compound, symmetry, system, method, remark, result
ZrC, Fm-3m, "Si migration by the vacancy mechanism, on Zr's site, paired with a vacancy of Zr", r²SCAN, this method missed its lab check; a lower path may be missing, activation energy of diffusion at a fixed vacancy concentration 1.91 eV
Ru solute at the Σ5(001) twist GB in bcc Mo, -, "substitutional (Mo replaced), solute loading 2.01 atoms per nm²", r²SCAN, -, "shortest Ru-Mo distance 2.46 Å; Bader charge of the Ru solute -0.88 e; expansion normal to the boundary, relative to the clean one -0.04 Å"
CH3CH(CH3)OH(ads) on Ir(111) with an initial acetylacetonate coverage of 3.1 per nm², -, "1.61 nm² cell, acac: acetylacetonate", RPBE//rev-vdW-DF2, the same calculation in rev-vdW-DF2 missed its lab check on clean surfaces; the layer has a lower arrangement that the search missed; the search may have missed a lower arrangement of the layer; the clean surface's cell may differ in width; it binds differently on the clean surface, change in adsorption energy from the clean surface (positive if weaker) 1.34 eV
Si–O bond cleavage in Si(OH)F2-OSiH3 (SiO2 cluster model) by HF with H3PO4 in aqueous solution, -, associative route in 1 M pre-associated etchant with 3 extra explicit solvent waters, ωB97M-V/SMD//B3LYP-D4, this method missed its lab check; the change with temperature is unreliable, "log10 of the Eyring rate per bond in s⁻¹ (80 °C, 1 mol/L of preassociated etchant) 4.9; log10 of the Eyring rate per bond in s⁻¹ (160 °C, 1 mol/L of preassociated etchant) 4.4"
indium monophosphide (InP), -, "H interstitial paired with O substituting for P (H_i–O_P), charge +1, spin 1/2, about C3v symmetry, nucleus: P with 4 In at 2.55 to 2.56 Å, 8.11 Å from the atom with the most spin, mean of 3 alike", HSE, this charge is never the stable one, net spin on the atom (in its Voronoi cell) 0.014 electrons; net s spin on the atom (in its PAW sphere) 0.002 electrons; net p spin on the atom (in its PAW sphere) 0.007 electrons
a free-standing (100) film of 6 cation layers cut from antipolar orthorhombic (Pbca) Hf0.5Zr0.5O2, -, "indexed on a 10.0 × 5.2 × 5.1 Å cell, Hf and Zr in alternate planes, with 2 × (O added as a peroxide) on each face per 27 Å² cell", r²SCAN+rVV10, not checked against measurements, mean bond length of O bound to 4 cations (at the surface) 2.18 Å; mean Bader charge of O bound to 4 cations (at the surface) -1.34 e; mean bond length of peroxide O bound to 1 cation (at the surface) 1.96 Å; mean Bader charge of peroxide O bound to 1 cation (at the surface) -0.59 e; mean bond length of peroxide O bound to 2 cations (at the surface) 2.14 Å; mean Bader charge of peroxide O bound to 2 cations (at the surface) -0.65 e
gaseous AuF, -, name: gold monofluoride, binary-encounter-Bethe (BEB) theory on G0W0 levels//ωB97X-D3(BJ), not checked against measurements, total electron-impact ionization cross section at 100 eV 7.89 Å²; total electron-impact ionization cross section at 200 eV 6.75 Å²; total electron-impact ionization cross section at 500 eV 4.24 Å²; total electron-impact ionization cross section at 1000 eV 2.65 Å²
F⁻-induced Si–N bond scission in the SiCN model cluster Si(OH)3-N(CH3)SiH3 in water, -, "3 additional explicit water molecules, 1 M etchant, associative mechanism", r²SCAN-D4/SMD//B3LYP-D4, this method missed its lab check, "Gibbs energy of the third intermediate relative to the separated reactants (adduct, 25 °C) 29.7 kJ/mol; Gibbs energy of the fourth transition state relative to the separated reactants (Si-N breaks, 25 °C) 33.0 kJ/mol; Gibbs energy of the product complex relative to the separated reactants (25 °C) -21.0 kJ/mol"
dissociation of adsorbed SiH2I2 into adsorbed SiHI2 and adsorbed H on the Si-terminated (011) surface of PtSi (b < a < c setting) precovered with 15.8 Si per nm², -, in-plane cell area 1.58 nm², r²SCAN+rVV10//rev-vdW-DF2, not checked against measurements; the surface itself rearranges; the layer rearranges into a lower form than its reference; an adsorbed state may be short-lived; the search may have missed a lower arrangement of the layer, reaction energy (each species adsorbed separately) -1.23 eV
AlH3Cl(ads) → AlH3(ads) + Cl(ads) on Al/Cu-terminated θ-CuAl2(101), -, -, harmonic transition-state theory on RPBE//rev-vdW-DF2, -, "log10 of the forward rate constant in s⁻¹ (200 °C) 10.9; log10 of the forward rate constant in s⁻¹ (300 °C) 11.2; log10 of the forward rate constant in s⁻¹ (400 °C) 11.4; log10 of the backward rate constant in s⁻¹ (300 °C, per site at unit coverages) 9.3"
reaction Rh(cod)(Cp)* + O* → Rh(cyclo[CCHCHCHCH])(cod)* + OH* on Rh(100), -, "cod: 1,5-cyclooctadiene", harmonic transition-state theory on rev-vdW-DF2, "this method missed its lab check on barriers; an adsorbate's ring lies on the surface, and has nearly left its metal", "log10 of the backward rate constant in s⁻¹ (300 °C, per site at unit coverages) -13.9"
single W adatom on Cu(100) with 0.25 ML Ru substituted into the top layer, -, -, transition-state theory on PBEsol, "not checked against measurements; a lower site may have been missed; the adatom is metastable, as it's lower once it enters or rearranges the surface; the added element's arrangement is assumed; the prefactor is assumed, and may be tenfold off", rate per path of exchange with a surface atom (25 °C) 8.5e+06 s⁻¹; rate per path of exchange with a surface atom (100 °C) 1.6e+08 s⁻¹; rate per path of exchange with a surface atom (250 °C) 5e+09 s⁻¹; rate per path of exchange with a surface atom (400 °C) 3.5e+10 s⁻¹
a-InZnO (In:Zn = 1:1), -, "O atom (bonded to 4 In at 2.18 to 2.25 Å), defect-free quenched configuration #5", r²SCAN with semicore states, such values missed their lab check; a learned potential made the glass, quadrupole coupling C_Q of ¹⁷O -2.37 MHz
titanium(III) nitride (TiN), Fm-3m, "freestanding (100) thin film (t = 5.08 nm), 24-layer slab", r²SCAN, -, relaxed interlayer spacing (layers 1 and 2 from the top) 2.091 Å; relaxed interlayer spacing (layers 2 and 3 from the top) 2.117 Å; relaxed interlayer spacing (layers 3 and 4 from the top) 2.127 Å
zinc monoselenide (ZnSe), -, "H interstitial (H_i), charge state +1", HSE, "its small supercell probably lowers the symmetry; rough, as an atom is too loosely held to be harmonic", stretching force constant between H and Se (the nearest Se) 20.5 eV/Å²; stretching force constant between H and Zn (the nearest Zn) 0.0 eV/Å²; stretching force constant between H and Zn (the 2nd to 4th nearest Zn) 0.2 eV/Å²
"Ag(Cl) Σ11 (113)/[1-10] symmetric tilt grain boundary, fcc Ag host with Cl at the boundary", -, 0.70 nm² per solute atom, GGA-PBEsol, only its sign in r2SCAN was checked against measurements, Rice-Wang change in the work of separation per solute atom (negative if embrittling) (solute left where the cleavage finds it) -1.75 eV
α-cristobalite SiO2(101) with 4.9 F per nm², -, "Sn atom (bonded to 4 N) of intact adsorbed Sn(NMe2)4, coverage 0.61 per nm²", r²SCAN+rVV10, -, shortest bond length Sn-N 2.01 Å; longest bond length Sn-N 2.16 Å; height above the adsorbate-free surface's top heavy atom 2.1 Å
F on O's site in amorphous In-Ga-Zn oxide (In:Ga:Zn = 2:1:3), -, "at an O site originally bonded to Zn at 1.88 Å, Zn at 1.92 Å, In at 2.04 Å", DD-PBE0, a learned potential made the glass; not checked against measurements; one site in one model; includes a lasting rearrangement of the glass, "Fermi level, counted upwards from the conduction band minimum, at which the ion takes two electrons and parts into a neutral O vacancy and a distant ion (charge +1) 0.40 eV"
4H-carborundum, P63mc, "Sc substituting for Si paired with B substituting for C (Sc_Si–B_C), lowest-energy structure taken separately for each charge", DD-r²SCAN, the pair may not be bound; not checked against measurements, "relaxation volume (charge -2, Fermi level at the valence band top) 14.8 Å³; relaxation volume (charge -2, Fermi level at the conduction band bottom) 13.8 Å³; slope of the formation energy with tensile biaxial strain in the (001) plane (charge -2, Fermi level at the valence band top) -440 meV/%; slope of the formation energy with tensile strain under uniaxial stress along [100] (charge -2, Fermi level at the valence band top) -175 meV/%"
bare diamond(100) surface in its (2×1) symmetric-dimer reconstruction, -, "etch step XeF2(g) → F (on 1 C) + XeF (on 1 C) (XeF2 breaking its Xe-F bond), simulation cell of 1.01 nm²", transition-state theory on HSE06-D3(BJ)//r²SCAN+rVV10, not checked against measurements; r2SCAN+rVV10's magnetism here may be an artefact, "log10 of the rate of crossing the barrier in s⁻¹ (from the gas at 1 Torr, per free site, 25 °C) 2.9; log10 of the rate of crossing the barrier in s⁻¹ (from the gas at 1 Torr, per free site, 250 °C) 2.8; log10 of the rate of crossing the barrier in s⁻¹ (from the gas at 1 Torr, per free site, 600 °C) 3.0; log10 of the rate constant of crossing the barrier in s⁻¹ (from the adsorbed state, 25 °C) 8.5; log10 of the rate constant of crossing the barrier in s⁻¹ (from the adsorbed state, 250 °C) 10.4; log10 of the rate constant of crossing the barrier in s⁻¹ (from the adsorbed state, 600 °C) 11.4"
amorphous In-Ga-Zn oxide (In:Ga:Zn = 1:3:6), -, "Zn atom (bonded to 4 O; 2.49 Å from the defect) at interstitial H (charge -1; as a hydroxyl; nearest metals Zn at 2.5 Å, Zn at 2.6 Å, In at 2.7 Å, In at 2.8 Å and In at 3.1 Å)", LAK on r²SCAN geometries, "such values missed their lab check; a learned potential made the glass; metals trap two of the electrons, and in HSE06 such forms are almost never as stable as charge +1", quadrupole coupling C_Q of ⁶⁷Zn 29.1 MHz
"HfO2(-111) (monoclinic, fluorinated, F coverage 18.3 nm⁻²)", -, "C atom (bonded to O and Co; C-O 1.18 Å, C-Co 1.67 Å) of intact adsorbed CoCp(CO)2, coverage = 0.76/nm2", r²SCAN ΔSCF on r²SCAN+rVV10 geometries, "its lab check passed, but had no case like this; the surface is metastable, as it has a lower form; a bond of the surface opens; less sure, as electrons probably drifted into a level that the hole pulls down", "core-level C 1s binding energy (from the vacuum level of the adsorbate-free surface, calibrated to one measured line) 293.12 eV"
bare Au(111), -, "ordered monolayer of the carboxylic acid C3H6O2 (R-COOH → RCOO* + ½ H2, R = ethyl), 4.58 molecules per nm², 1 per cell", rev-vdW-DF2, not checked against measurements; without the herringbone reconstruction, "reaction energy per molecule (from the uncoated surface and the gas, negative if favourable) 0.07 eV; reaction energy per area (from the uncoated surface and the gas, negative if favourable) 0.3 eV/nm²; work function of the uncoated surface 5.44 eV"
O(Al)2 dangling-bond defect near the a-Al2O3/ML-MoS2 interface, -, "1.7 Å into the amorphous Al2O3 from interface 1, total charge 0, reaction: O-H + H′2 → O-H′ + HH′", HSE06+D3(BJ), one path at one site in one model; an end point may not be fully relaxed; the path dips below its start; not checked against measurements, energy of the initial state relative to the neutral passivated site alone and H2 in the gas 0.11 eV